First-principles data

At the r2SCAN with half a core hole level, an O atom (neighbours Ga at 1.83 Å (which has 4 O), Ga at 1.83 Å (4 O), Ga at 2.02 Å (6 O)) in amorphous Ga2O3 (defect-free, quenched sample 1, 1 eV broadening, energy scale calibrated to ZnO's measured peak) (remark: such values missed their lab check; a learned potential made the glass) shows an O K-edge XANES onset energy at σ = 0.25 Mb of 532.77 eV, an O K-edge absorption centroid position in the 528–548 eV window of 539.49 eV, an E_peak (O K-edge XAS, peak 1 of 3) of 537.3 eV, a position of the 2nd of 3 oxygen K-edge absorption peaks of 539.8 eV and an energy of the 3rd of 3 peaks in the O K-edge XAS spectrum of 545.7 eV.
According to r2SCAN with a full core hole, an O atom (neighbours Zn at 2.08 Å (which has 4 O), Zn at 2.12 Å (5 O), In at 2.15 Å (6 O), In at 2.18 Å (6 O)) in amorphous In-Ga-Zn oxide (In:Ga:Zn = 1:1:4) (defect-free, quenched sample 2, 1 eV broadening, energy scale calibrated to ZnO's measured peak) (remark: such values missed their lab check; a learned potential made the glass) has an O K-edge XANES onset energy at σ = 0.25 Mb of 531.47 eV, an O K-edge absorption centroid position in the 528–548 eV window of 538.23 eV, an E_peak (O K-edge XAS, peak 1 of 3) of 533.5 eV, a position of the 2nd of 3 oxygen K-edge absorption peaks of 537.5 eV and an energy of the 3rd of 3 peaks in the O K-edge XAS spectrum of 540.0 eV.
According to r2SCAN with half a core hole, an O atom (neighbours Zn at 2.02 Å (which has 4 O), Zn at 2.04 Å (4 O), In at 2.06 Å (5 O), In at 2.16 Å (6 O)) in am-InGaZnO4 (quenched sample no. 4, free of defects, convolved with a 1 eV broadening function, energies calibrated on the observed peak of ZnO) (remark: such values missed their lab check; a learned potential made the glass) has an O K-edge XANES onset energy at σ = 0.25 Mb of 531.64 eV, an O K-edge absorption centroid position in the 528–548 eV window of 538.88 eV, an E_peak (O K-edge XAS, peak 1 of 2) of 535.3 eV and a position of the 2nd of 2 oxygen K-edge absorption peaks of 537.9 eV.
According to r2SCAN with half a core hole, an O atom (neighbours Zn at 1.92 Å (which has 4 O), Zn at 2.02 Å (4 O), Zn at 2.07 Å (4 O), In at 2.16 Å (5 O)) in In-Zn-O in the amorphous phase (In:Zn at. ratio 1:1) (quenched sample no. 1, free of defects, convolved with a 1 eV broadening function, energies calibrated on the observed peak of ZnO) (remark: such values missed their lab check; a learned potential made the glass) has an O K-edge XANES onset energy at σ = 0.25 Mb of 531.93 eV, an O K-edge absorption centroid position in the 528–548 eV window of 538.48 eV, an E_peak (O K-edge XAS, peak 1 of 2) of 535.2 eV and a position of the 2nd of 2 oxygen K-edge absorption peaks of 539.4 eV.
At the r2SCAN with a full core hole level, an O atom (neighbours Zn at 2.10 Å (which has 6 O), In at 2.11 Å (6 O), In at 2.20 Å (5 O), In at 2.28 Å (6 O)) in amorphous InGaZnO_x (In/Ga/Zn molar ratio 2/1/2) (quenched sample no. 4, free of defects, convolved with a 1 eV broadening function, energies calibrated on the observed peak of ZnO) (remark: such values missed their lab check; a learned potential made the glass) shows an O K-edge XANES onset energy at σ = 0.25 Mb of 531.27 eV, an O K-edge absorption centroid position in the 528–548 eV window of 538.20 eV, an E_peak (O K-edge XAS, peak 1 of 5) of 532.6 eV, a position of the 2nd of 5 oxygen K-edge absorption peaks of 535.1 eV, an energy of the 3rd of 5 peaks in the O K-edge XAS spectrum of 537.3 eV and an E_peak (O K-edge XAS, peak 4 of 5) of 539.3 eV.
According to r2SCAN with half a core hole, an O atom (neighbours Ga at 1.91 Å (which has 4 O), Zn at 1.93 Å (4 O), Zn at 2.01 Å (4 O), Zn at 2.11 Å (4 O)) in amorphous In-Ga-Zn oxide (In:Ga:Zn = 1:3:6) (defect-free, quenched sample 4, 1 eV broadening, energy scale calibrated to ZnO's measured peak) (remark: such values missed their lab check; a learned potential made the glass) has an O K-edge XANES onset energy at σ = 0.25 Mb of 532.37 eV, an O K-edge absorption centroid position in the 528–548 eV window of 539.20 eV, an E_peak (O K-edge XAS, peak 1 of 2) of 534.6 eV and a position of the 2nd of 2 oxygen K-edge absorption peaks of 538.9 eV.
According to LAK with a full core hole on r2SCAN geometries, an O atom (neighbours Ga at 1.91 Å (which has 5 O), Zn at 1.94 Å (4 O), In at 2.02 Å (5 O)) in amorphous In-Ga-Zn oxide (In:Ga:Zn = 1:3:2) (defect-free, quenched sample 1, 1 eV broadening, energy scale calibrated to ZnO's measured peak) (remark: such values missed their lab check; a learned potential made the glass) has an O K-edge XANES onset energy at σ = 0.25 Mb of 531.12 eV, an O K-edge absorption centroid position in the 528–548 eV window of 538.74 eV, an E_peak (O K-edge XAS, peak 1 of 2) of 534.7 eV and a position of the 2nd of 2 oxygen K-edge absorption peaks of 539.4 eV.
According to r2SCAN with a full core hole, an O atom (neighbours In at 2.06 Å (which has 5 O), In at 2.10 Å (6 O), In at 2.11 Å (5 O)) in amorphous InGaZnO_x (In/Ga/Zn molar ratio 10/1/1) (quenched sample no. 1, free of defects, convolved with a 1 eV broadening function, energies calibrated on the observed peak of ZnO) (remark: such values missed their lab check; a learned potential made the glass) has an O K-edge XANES onset energy at σ = 0.25 Mb of 531.49 eV, an O K-edge absorption centroid position in the 528–548 eV window of 538.24 eV, an E_peak (O K-edge XAS, peak 1 of 3) of 533.0 eV, a position of the 2nd of 3 oxygen K-edge absorption peaks of 534.8 eV and an energy of the 3rd of 3 peaks in the O K-edge XAS spectrum of 538.0 eV.
According to LAK with a full core hole on r2SCAN geometries, an O atom (neighbours Ga at 1.83 Å (which has 5 O), Zn at 1.90 Å (4 O), In at 2.12 Å (6 O)) in amorphous InGaZnO_x (In/Ga/Zn molar ratio 3/1/2) (quenched sample no. 4, free of defects, convolved with a 1 eV broadening function, energies calibrated on the observed peak of ZnO) (remark: such values missed their lab check; a learned potential made the glass) has an O K-edge XANES onset energy at σ = 0.25 Mb of 532.01 eV, an O K-edge absorption centroid position in the 528–548 eV window of 538.84 eV, an E_peak (O K-edge XAS, peak 1 of 4) of 533.9 eV, a position of the 2nd of 4 oxygen K-edge absorption peaks of 539.7 eV, an energy of the 3rd of 4 peaks in the O K-edge XAS spectrum of 543.8 eV and an E_peak (O K-edge XAS, peak 4 of 4) of 545.8 eV.
At the r2SCAN with a full core hole level, an O atom (neighbours Ga at 1.89 Å (which has 4 O), Zn at 1.97 Å (4 O), Zn at 2.06 Å (4 O), In at 2.15 Å (5 O)) in amorphous InGaZnO_x (In/Ga/Zn molar ratio 1/2/1) (quenched sample no. 2, free of defects, convolved with a 1 eV broadening function, energies calibrated on the observed peak of ZnO) (remark: such values missed their lab check; a learned potential made the glass) shows an O K-edge XANES onset energy at σ = 0.25 Mb of 532.45 eV, an O K-edge absorption centroid position in the 528–548 eV window of 538.48 eV, an E_peak (O K-edge XAS, peak 1 of 2) of 534.4 eV and a position of the 2nd of 2 oxygen K-edge absorption peaks of 537.8 eV.
At the LAK with a full core hole on r2SCAN geometries level, an O atom (of a hydroxyl; neighbours Zn at 2.09 Å (which has 4 O), In at 2.32 Å (6 O), In at 2.39 Å (5 O); H at 0.968 Å; 0.97 Å from the defect) at interstitial H (charge +1; as a hydroxyl; nearest metals Zn at 2.6 Å, In at 2.7 Å, In at 2.7 Å, In at 2.9 Å and Zn at 2.9 Å) in amorphous InGaZnO_x (In/Ga/Zn molar ratio 5/1/6) (1 eV broadening, energies calibrated against the measured ZnO peak) (remark: such values missed their lab check; a learned potential made the glass) shows an O K-edge XANES onset energy at σ = 0.25 Mb of 532.49 eV, an O K-edge absorption centroid position in the 528–548 eV window of 538.90 eV, an E_peak (O K-edge XAS, peak 1 of 3) of 534.5 eV, a position of the 2nd of 3 oxygen K-edge absorption peaks of 538.5 eV and an energy of the 3rd of 3 peaks in the O K-edge XAS spectrum of 541.0 eV.
According to LAK with a full core hole on r2SCAN geometries, an O atom (neighbours In at 2.05 Å (which has 5 O), In at 2.09 Å (5 O), In at 2.17 Å (5 O); 2.78 Å from the defect) at an O vacancy (charge +2; the missing O was bonded to 4 In; nearest metals In at 2.1 Å, In at 2.2 Å, In at 2.9 Å, In at 3.0 Å and In at 3.9 Å) in am-In2O3 (1 eV broadening, energies calibrated against the measured ZnO peak) (remark: such values missed their lab check; a learned potential made the glass) has an O K-edge XANES onset energy at σ = 0.25 Mb of 531.18 eV, an O K-edge absorption centroid position in the 528–548 eV window of 538.21 eV, an E_peak (O K-edge XAS, peak 1 of 4) of 532.8 eV, a position of the 2nd of 4 oxygen K-edge absorption peaks of 537.5 eV, an energy of the 3rd of 4 peaks in the O K-edge XAS spectrum of 540.1 eV and an E_peak (O K-edge XAS, peak 4 of 4) of 542.5 eV.
At the LAK with a full core hole on r2SCAN geometries level, an O atom (neighbours Ga at 1.83 Å (which has 5 O), In at 2.09 Å (6 O), In at 2.18 Å (5 O)) in amorphous In-Ga-Zn oxide (In:Ga:Zn = 4:1:1) (defect-free, quenched sample 3, 1 eV broadening, energy scale calibrated to ZnO's measured peak) (remark: such values missed their lab check; a learned potential made the glass) shows an O K-edge XANES onset energy at σ = 0.25 Mb of 531.96 eV, an O K-edge absorption centroid position in the 528–548 eV window of 538.46 eV, an E_peak (O K-edge XAS, peak 1 of 3) of 533.8 eV, a position of the 2nd of 3 oxygen K-edge absorption peaks of 538.2 eV and an energy of the 3rd of 3 peaks in the O K-edge XAS spectrum of 545.1 eV.
According to r2SCAN with half a core hole, an O atom (neighbours Ga at 1.84 Å (which has 4 O), In at 2.12 Å (5 O), In at 2.15 Å (6 O)) in amorphous InGaZnO_x (In/Ga/Zn molar ratio 3/1/1) (quenched sample no. 2, free of defects, convolved with a 1 eV broadening function, energies calibrated on the observed peak of ZnO) (remark: such values missed their lab check; a learned potential made the glass) has an O K-edge XANES onset energy at σ = 0.25 Mb of 531.73 eV, an O K-edge absorption centroid position in the 528–548 eV window of 538.73 eV, an E_peak (O K-edge XAS, peak 1 of 4) of 533.9 eV, a position of the 2nd of 4 oxygen K-edge absorption peaks of 536.2 eV, an energy of the 3rd of 4 peaks in the O K-edge XAS spectrum of 541.4 eV and an E_peak (O K-edge XAS, peak 4 of 4) of 544.7 eV.
According to LAK with a full core hole on r2SCAN geometries, an O atom (neighbours In at 2.06 Å (which has 5 O), In at 2.13 Å (6 O), In at 2.15 Å (5 O); 2.97 Å from the defect) at an O vacancy (charge +2; the missing O was bonded to 1 In and 2 Ga; nearest metals In at 2.1 Å, Ga at 2.6 Å, Ga at 2.7 Å, Zn at 3.2 Å and In at 3.3 Å) in amorphous InGaZnO_x (In/Ga/Zn molar ratio 2/1/1) (1 eV broadening, energies calibrated against the measured ZnO peak) (remark: such values missed their lab check; a learned potential made the glass) has an O K-edge XANES onset energy at σ = 0.25 Mb of 531.00 eV, an O K-edge absorption centroid position in the 528–548 eV window of 538.10 eV, an E_peak (O K-edge XAS, peak 1 of 3) of 533.2 eV, a position of the 2nd of 3 oxygen K-edge absorption peaks of 537.8 eV and an energy of the 3rd of 3 peaks in the O K-edge XAS spectrum of 543.8 eV.
At the LAK with a full core hole on r2SCAN geometries level, an O atom (neighbours Ga at 2.00 Å (which has 5 O), In at 2.09 Å (5 O), In at 2.14 Å (6 O), In at 2.18 Å (5 O)) in In-Ga-O in the amorphous phase (In:Ga at. ratio 3:1) (quenched sample no. 1, free of defects, convolved with a 1 eV broadening function, energies calibrated on the observed peak of ZnO) (remark: such values missed their lab check; a learned potential made the glass) shows an O K-edge XANES onset energy at σ = 0.25 Mb of 531.74 eV, an O K-edge absorption centroid position in the 528–548 eV window of 538.76 eV, an E_peak (O K-edge XAS, peak 1 of 3) of 533.4 eV, a position of the 2nd of 3 oxygen K-edge absorption peaks of 537.8 eV and an energy of the 3rd of 3 peaks in the O K-edge XAS spectrum of 541.1 eV.
According to r2SCAN with half a core hole, an O atom (of a hydroxyl; neighbours Ga at 1.95 Å (which has 5 O), In at 2.09 Å (6 O), In at 2.49 Å (6 O); H at 0.971 Å; 0.97 Å from the defect) at interstitial H (charge +1; as a hydroxyl; nearest metals Ga at 2.5 Å, Ga at 2.6 Å, In at 2.7 Å, In at 3.0 Å and In at 3.0 Å) in In-Ga-O in the amorphous phase (In:Ga at. ratio 1:1) (1 eV broadening, energies calibrated against the measured ZnO peak) (remark: such values missed their lab check; a learned potential made the glass) has an O K-edge XANES onset energy at σ = 0.25 Mb of 534.15 eV, an O K-edge absorption centroid position in the 528–548 eV window of 540.51 eV, an E_peak (O K-edge XAS, peak 1 of 3) of 537.1 eV, a position of the 2nd of 3 oxygen K-edge absorption peaks of 540.8 eV and an energy of the 3rd of 3 peaks in the O K-edge XAS spectrum of 543.5 eV.
At the LAK with a full core hole on r2SCAN geometries level, an O atom (neighbours Ga at 1.91 Å (which has 5 O), Zn at 2.08 Å (4 O), Zn at 2.09 Å (4 O), In at 2.21 Å (6 O); 2.25 Å from the defect) at an O vacancy (charge +2; the missing O was bonded to 1 In, 1 Ga and 2 Zn; nearest metals Zn at 1.7 Å, In at 2.3 Å, Ga at 2.5 Å, Zn at 3.1 Å and Zn at 3.3 Å) in amorphous InGaZnO_x (In/Ga/Zn molar ratio 1/1/2) (1 eV broadening, energies calibrated against the measured ZnO peak) (remark: such values missed their lab check; a learned potential made the glass; includes a lasting rearrangement of the glass) shows an O K-edge XANES onset energy at σ = 0.25 Mb of 532.00 eV, an O K-edge absorption centroid position in the 528–548 eV window of 538.50 eV, an E_peak (O K-edge XAS, peak 1 of 4) of 533.5 eV, a position of the 2nd of 4 oxygen K-edge absorption peaks of 536.3 eV, an energy of the 3rd of 4 peaks in the O K-edge XAS spectrum of 543.2 eV and an E_peak (O K-edge XAS, peak 4 of 4) of 545.7 eV.